{"compound": "La3P2", "space_group": "C2/m", "method": "DFT-LDA", "near-Fermi-level density of states (DOS, window half-width ≈ 0.4 eV) [states/eV per atom]": 0.878}